Computed values

Hf₂Sn(100) surface (space group I4/mcm), 13.6 Å thin film by DFT (PBEsol) -> surface energy 2.1 J m⁻²
Sr₂MoO₅ (space group C2/m), Pb_Sr (6-fold site), substituted fraction x = 1/8 by SG4 -> substitution energy E_sub 3.3 eV
AlSiO₃ (space group P-31m) by SevenNet-l3i5 (machine-learned potential) (remark: without LO-TO splitting) -> top zone-centre optical mode 769 cm⁻¹
Sr2CaRuO6 (space group Fm-3m) by WC (remark: not the ground state) -> mean density of states in a window of roughly ±0.4 eV centred on E_F 0.377 states/eV per atom, spin polarization around the Fermi energy 55.59 %, maximum site-projected spin moment 0.909 μ_B